First-principles data

1. α-cristobalite SiO2 (P41212), (001) surface, d_slab = 5.3 Å: HSE06@PBE calculated band gap 5.24 eV [experimental value: bulk SiO2 (amorphous, fused silica): band gap 9.0 eV (298 K)]
2. intermetallic Y4AgHg2In (R-3m), (11-20) surface, d_slab = 10.3 Å: r²SCAN+rVV10 density of states within about 0.2 eV of the Fermi level 0.918 states/eV per atom
3. MoSiC2 (P-4m2), Sb incorporated on the Mo sublattice (Sb_Mo), 1-in-8 replacement: PBE substitution energy 0.92 eV
4. Janus PtSSe (P3m1), sheet, 2 layers: LDA (remark: doubtful) ionization potential 5.90 eV